| Compound | Space group | Functional | Remark | Excess enthalpy over a mechanical mixture of Pmm2 Ni₆CuIn₅ and Pmm2 Ni₆CuAu₅ [meV per atom] |
|---|---|---|---|---|
| Au₄CuInNi₆ | Pmm2 | PBEsol | doubtful: the cell and its end members may not have kept one structure | -35.34 |